compound & space group & case & theory & result \\
\hline
TlAgI2 & I4/mcm & - & HSE06+D3 & calculated least direct gap 1.86 eV; density 7.43 g/cm³; energy above competing phases -8 meV/atom \\
AlHTe & #98 & - & HSE06 & calculated least direct gap 1.80 eV \\
copper tin bromide Cu₂SnBr₆ & #12 & - & HSE06 & calculated least direct gap 1.22 eV \\
RaThF6 & R-3c & - & HSE06 & calculated least direct gap 8.35 eV \\
Tl3CrWCl9 & R3m & - & r²SCAN & calculated least direct gap 1.64 eV \\
indium tin bromide In₂SnBr₆ & #146 & - & HSE06 & calculated least direct gap 3.22 eV; calculated band gap with spin-orbit coupling 2.67 eV \\
sodium barium copper oxide NaBa₂CuO₄ & #123 & - & r²SCAN & calculated least direct gap 1.18 eV \\
KLiFeO₅P & #4 & - & r²SCAN & calculated least direct gap 2.57 eV \\
tetragonal scheelite VBiO₄ & - & - & r²SCAN & calculated least direct gap 2.49 eV \\
TcCu₂O₄Cl₃ & #4 & - & r²SCAN & calculated least direct gap 0.73 eV \\
potassium copper sulfide KCuS₂ & #63 & no spin & r²SCAN & calculated least direct gap 1.11 eV \\
magnesium zirconium nitride MgZrN₂ & #227 & - & HSE06 & calculated least direct gap 1.70 eV \\